DFT results

According to r2SCAN with HSE06 band edges, a film of Ni2Si on Si (111) has an n-type Schottky barrier of 0.314 eV and a p-type Schottky barrier of 0.805 eV. Measurements on Ni2Si on Si find a Schottky barrier for electrons of 0.75 eV (n-type, highest reported value).

According to r2SCAN+rVV10 with HSE06 band edges, Pm-3m RuAl(110) on F-43m TiPtSn(110) (remark: this method failed a lab check: a barrier's change between two metals on one substrate) has an n-type Schottky barrier of 0.909 eV and a p-type Schottky barrier of 0.296 eV.

According to r2SCAN+rVV10 with HSE06 band edges, PtSe2 (0001) (P-3m1) on top of MgO2H2 (0001) (P-3m1) (remark: this method failed a lab check: a barrier's change between two metals on one substrate) has an n-type Schottky barrier of 5.55 eV and a p-type Schottky barrier of 0.997 eV.

According to r2SCAN+rVV10 with HSE06 band edges, PrB6 (111) (Pm-3m) on top of YOF (0001) (R-3m) (remark: this method failed a lab check: a barrier's change between two metals on one substrate; 4f levels left out) has an n-type Schottky barrier of 2.33 eV and a p-type Schottky barrier of 4.33 eV.

At the r2SCAN+rVV10 with HSE06 band edges level, Co (0001) (P63/mmc) on top of MgBr2 (0001) (P-3m1) (remark: this method failed a lab check: a barrier's change between two metals on one substrate) shows an n-type Schottky barrier of 1.21 eV and a p-type Schottky barrier of 4.24 eV.

At the r2SCAN with HSE06 band edges level, a film of Er on GaP (001) (remark: this method failed a lab check: a barrier's change between two contacts on one III–V crystal; this method failed a lab check: a barrier's change between two nitrides or other such compounds on Si or Ge; 4f levels left out) shows an n-type Schottky barrier of 0.743 eV and a p-type Schottky barrier of 1.49 eV.

According to r2SCAN+rVV10 with HSE06 band edges, Fm-3m Al(100) on I4/mmm Ba2SnO4(001), fit 2 (remark: this method failed a lab check: a barrier's change between two metals on one substrate) has an n-type Schottky barrier of 0.0831 eV and a p-type Schottky barrier of 4.34 eV.

At the r2SCAN+rVV10 with HSE06 band edges level, Al (100) (Fm-3m) on top of HfO2 (001) (P42/nmc) (remark: this method failed a lab check: a barrier's change between two metals on one substrate) shows an n-type Schottky barrier of 1.26 eV and a p-type Schottky barrier of 5.04 eV. Experiment gives Al on HfO2 a Schottky barrier for electrons of 1.28 eV (film).

At the r2SCAN+rVV10 with HSE06 band edges level, Im-3m Li(110) on P63mc AlN(10-10) (remark: this method failed a lab check: a barrier's change between two metals on one substrate) shows an n-type Schottky barrier of 2.57 eV and a p-type Schottky barrier of 3.08 eV.

At the r2SCAN+rVV10 with HSE06 band edges level, monolayer ZrNCl on Sc(0001) (remark: the sheet didn't stay whole; this method failed a lab check: a barrier's change between two contacts, against spectra) shows an n-type Schottky barrier of -0.434 eV and a p-type Schottky barrier of 3.32 eV.

At the r2SCAN+rVV10 with HSE06 band edges level, P-6m2 ZrTe(10-10) on F-43m ZnS(110), fit 2 (remark: this method failed a lab check: a barrier's change between two metals on one substrate) shows an n-type Schottky barrier of 1.62 eV and a p-type Schottky barrier of 1.78 eV.

At the r2SCAN+rVV10 with HSE06 band edges level, Ti2GaN (0001) (P63/mmc) on top of AlN (11-20) (P63mc), coincidence cell 4 (remark: this method failed a lab check: a barrier's change between two metals on one substrate) shows an n-type Schottky barrier of 2.15 eV and a p-type Schottky barrier of 3.49 eV.

At the r2SCAN+rVV10 with HSE06 band edges level, I4/mcm CuAl2(110) on P3121 AlPO4(0001) (remark: this method failed a lab check: a barrier's change between two metals on one substrate) shows an n-type Schottky barrier of 2.67 eV and a p-type Schottky barrier of 5.17 eV.

According to r2SCAN+rVV10 with HSE06 band edges, TiAl(101) on Al2O3(100) (β-gallia structure) has an n-type Schottky barrier of 2.36 eV.

According to r2SCAN+rVV10 with HSE06 band edges, Lu (10-10) (P63/mmc) on top of LiF (100) (Fm-3m) (remark: this method failed a lab check: a barrier's change between two metals on one substrate) has an n-type Schottky barrier of 4.03 eV and a p-type Schottky barrier of 7.82 eV.

According to r2SCAN+rVV10 with HSE06 band edges, YSb (100) (Fm-3m) on top of BAs (100) (F-43m), coincidence cell 2 (remark: this method failed a lab check: a barrier's change between two metals on one substrate) has an n-type Schottky barrier of 1.55 eV and a p-type Schottky barrier of 0.205 eV.

According to r2SCAN+rVV10 with HSE06 band edges, Ir (100) (Fm-3m) on top of AlN (10-10) (P63mc), coincidence cell 2 (remark: this method failed a lab check: a barrier's change between two metals on one substrate) has an n-type Schottky barrier of 3.37 eV and a p-type Schottky barrier of 2.28 eV.

According to r2SCAN+rVV10 with HSE06 band edges, LaZn5 (10-10) (P6/mmm) on top of ZnGeN2 (120) (Pna21) (remark: this method failed a lab check: a barrier's change between two metals on one substrate) has an n-type Schottky barrier of 1.03 eV and a p-type Schottky barrier of 2.23 eV.

At the r2SCAN with HSE06 band edges level, a film of Bi on Ga2AsSb (110) (remark: this method failed a lab check: a barrier's change between two contacts on one III–V crystal; this method failed a lab check: a barrier's change between two nitrides or other such compounds on Si or Ge) shows an n-type Schottky barrier of 0.303 eV and a p-type Schottky barrier of 0.109 eV.

According to r2SCAN with hybrid band edges, a-SiTiO4/4H-SiC (remark: a learned potential made the glass; this method failed a lab check: barrier for electrons) has a CBO (SiTiO4 relative to 4H-SiC) of 0.787 eV.

According to r2SCAN+rVV10 with HSE06 band edges, Cd (0001)/CaWO4 (001) has an n-type Schottky barrier of 0.874 eV.

According to r2SCAN+rVV10 with HSE06 band edges, ZrN (100) (Fm-3m) on top of BaS (100) (Fm-3m) (remark: this method failed a lab check: a barrier's change between two metals on one substrate) has an n-type Schottky barrier of 0.0151 eV and a p-type Schottky barrier of 3.05 eV.

At the r2SCAN+rVV10 with HSE06 band edges level, Pt (100) (Fm-3m) on top of SnF4 (001) (I4/mmm) (remark: this method failed a lab check: a barrier's change between two metals on one substrate) shows an n-type Schottky barrier of 0.0951 eV and a p-type Schottky barrier of 5.45 eV.

At the r2SCAN+rVV10 with HSE06 band edges level, Au (111) (Fm-3m) on top of YF3 (010) (Pnma) (remark: this method failed a lab check: a barrier's change between two metals on one substrate) shows an n-type Schottky barrier of 4.34 eV and a p-type Schottky barrier of 5.98 eV.

At the r2SCAN with HSE06 band edges level, PtGe2 on AlGaAs2(110) (remark: this method failed a lab check: a barrier's change between two contacts on one III–V crystal; this method failed a lab check: a barrier's change between two nitrides or other such compounds on Si or Ge) shows an n-type Schottky barrier of 1.27 eV and a p-type Schottky barrier of 0.470 eV.

According to r2SCAN+rVV10 with HSE06 band edges, monolayer InSe on Sb(01-12) (remark: this method failed a lab check: a barrier's change between two contacts, against spectra) has an n-type Schottky barrier of 0.298 eV and a p-type Schottky barrier of 2.11 eV.

According to r2SCAN+rVV10 with HSE06 band edges, TiC (100) (Fm-3m) on top of In2O3 (100) (Ia-3) (remark: this method failed a lab check: a barrier's change between two metals on one substrate) has an n-type Schottky barrier of -0.0837 eV and a p-type Schottky barrier of 2.69 eV.

According to r2SCAN with HSE06 band edges, a film of C49-TiSi2 on Si (001) has an n-type Schottky barrier of 0.532 eV and a p-type Schottky barrier of 0.587 eV.

At the r2SCAN+rVV10 with HSE06 band edges level, NiAl (110) (Pm-3m) on top of BaZrO3 (100) (Pm-3m) (remark: this method failed a lab check: a barrier's change between two metals on one substrate) shows an n-type Schottky barrier of 1.16 eV and a p-type Schottky barrier of 3.52 eV.

According to r2SCAN with HSE06 band edges, Gd3Si5 on ZnSe(001) (remark: this method failed a lab check: a barrier's change between two contacts on one III–V crystal; this method failed a lab check: a barrier's change between two nitrides or other such compounds on Si or Ge; 4f levels left out) has an n-type Schottky barrier of 0.805 eV and a p-type Schottky barrier of 1.49 eV.

At the r2SCAN+rVV10 with HSE06 band edges level, Fm-3m Pt(111) on F-43m GaSb(111)B, fit 4 (remark: this method failed a lab check: a barrier's change between two metals on one substrate) shows an n-type Schottky barrier of 0.431 eV and a p-type Schottky barrier of 0.184 eV.

At the r2SCAN+rVV10 with HSE06 band edges level, In (101) (I4/mmm) on top of KZnF3 (100) (Pm-3m) (remark: this method failed a lab check: a barrier's change between two metals on one substrate) shows an n-type Schottky barrier of 2.11 eV and a p-type Schottky barrier of 4.27 eV.